Computed values

PBEsol predicts that β-Y₂NCl₃ (+2.4% uniaxial strain along [010]) has a directional harmonic mean hole mass ⟨1/mh*⟩⁻¹ of 2.341 m_0, an elastic strain energy of 3.272 meV per atom and a longitudinal stress in uniaxial tension (+) or compression (−) of 1.986 GPa.

r2SCAN+rVV10 gives C₄H₁₂Br₄FeAs (F-43m, no. 216) (+1.5% shear strain between [001] and [110]) a directional harmonic mean hole mass ⟨1/mh*⟩⁻¹ of 1.304 m_0 and a maximum atom-resolved spin moment of 3.861 Bohr magnetons.

r2SCAN+rVV10 gives Sr₃Mg₂Ag₂As₄ (P-3m1, no. 164) a directional harmonic mean hole mass ⟨1/mh*⟩⁻¹ of 0.103 m_0.

rVV10 predicts that C₉H₉NO₂ (P-1, no. 2) (+1.2% biaxial strain in the (001) plane) (remark: doubtful) has a directional harmonic mean hole mass ⟨1/mh*⟩⁻¹ of 7.438 m_0.

Experimentally, unstrained Bi2Te3 (R-3m) has a hole mass of 0.21 m_e (300 K). r2SCAN+D3(BJ) predicts that rhombohedral Bi2Te3 (R-3m) (+2.4% uniaxial strain along [0001], other dimensions held) has a directional harmonic mean hole mass ⟨1/mh*⟩⁻¹ of 0.274 m_0.

r2SCAN-L predicts that Na₂AlBSe₄ (I-4, no. 82) has a directional harmonic mean hole mass ⟨1/mh*⟩⁻¹ of 0.559 m_0.

LDA predicts that Sr₂Zr₃O₈ (C2/m, no. 12) (at 8 GPa) has a directional harmonic mean hole mass ⟨1/mh*⟩⁻¹ of 1.931 m_0.

LDA gives C₇H₆Cl₄N₂O₂ (Cc, no. 9) (at 2 GPa) a directional harmonic mean hole mass ⟨1/mh*⟩⁻¹ of 4.778 m_0.

As measured, unstrained ZnTe (F-43m) has a hole mass of 0.6 m_e (300 K). WC gives ZnTe (P6₄22, no. 181) (-2.4% biaxial strain in the (11-20) plane) a directional harmonic mean hole mass ⟨1/mh*⟩⁻¹ of 0.113 m_0, an elastic strain energy of 9.502 meV per atom and a mean in-plane normal stress in the tension-positive convention of -2.452 GPa.

PBEsol predicts that BaSc2Te4O12 (P-1) has a directional harmonic mean hole mass ⟨1/mh*⟩⁻¹ of 1.592 m_0.

LDA gives Cd2Mg2SeTe3 (P3m1) a directional harmonic mean hole mass ⟨1/mh*⟩⁻¹ of 0.259 m_0.

MS1 gives ferroelectric orthorhombic ZrO₂ (+1.5% biaxial strain in the (010) plane) a directional harmonic mean hole mass ⟨1/mh*⟩⁻¹ of 2.096 m_0.

rSCAN predicts that CuGaSi₂O₆ (R3, no. 146) (remark: doubtful) has a directional harmonic mean hole mass ⟨1/mh*⟩⁻¹ of 4.692 m_0.

rev-vdW-DF2 predicts that ZnGeO₃ (P2₁/m, no. 11) (remark: doubtful) has a directional harmonic mean hole mass ⟨1/mh*⟩⁻¹ of 2.138 m_0.

r2SCAN+D3(BJ)-ATM gives C₁₆H₁₄IN₃S₂ (P1, no. 1) (at 6 GPa) (remark: doubtful) a directional harmonic mean hole mass ⟨1/mh*⟩⁻¹ of 5.569 m_0.

r²SCAN gives HgMg₂Zn₂SeTe₄ (Cm, no. 8) (+2% biaxial strain in the (010) plane) a directional harmonic mean hole mass ⟨1/mh*⟩⁻¹ of 0.238 m_0, an elastic strain energy of 5.903 meV per atom and a mean in-plane normal stress in the tension-positive convention of 1.564 GPa.

PBEsol predicts that AgBi3S5 (C2/m) (+3% biaxial strain in the (100) plane, other dimensions held) (remark: doubtful) has a directional harmonic mean hole mass ⟨1/mh*⟩⁻¹ of 0.684 m_0.

PBEsol gives SrPb₃Po₄ (Pm-3m, no. 221) a directional harmonic mean hole mass ⟨1/mh*⟩⁻¹ of 0.144 m_0, a Hill shear modulus of 22.41 GPa, an aggregate Young's modulus Y (VRH) of 56.50 GPa, a single-crystal elastic constant C11 of 109.8 GPa and a single-crystal elastic constant C12 of 4.16 GPa.

r2SCAN+D3(BJ) gives C4H12F4O2Te2Sn2 (P-1) a directional harmonic mean hole mass ⟨1/mh*⟩⁻¹ of 3.923 m_0.

AM05 predicts that ZrTiPd₂Si₂ (R3m, no. 160) (+1.6% biaxial strain in the (11-20) plane) has a directional harmonic mean hole mass ⟨1/mh*⟩⁻¹ of 0.733 m_0.

PBEsol predicts that MgLa2SnO6 (R-3) (remark: doubtful) has a directional harmonic mean hole mass ⟨1/mh*⟩⁻¹ of 1.688 m_0.

LDA gives YAgO₂ (R-3m, no. 166) (remark: doubtful) a directional harmonic mean hole mass ⟨1/mh*⟩⁻¹ of 0.779 m_0.

rev-vdW-DF2 predicts that CSe (Pnma, no. 62) (at 1 GPa) has a directional harmonic mean hole mass ⟨1/mh*⟩⁻¹ of 1.130 m_0.

r2SCAN+rVV10 gives Ge₂PbCl₇F (Cm, no. 8) (on the lattice of Ge2SnCl7F) a directional harmonic mean hole mass ⟨1/mh*⟩⁻¹ of 1.471 m_0.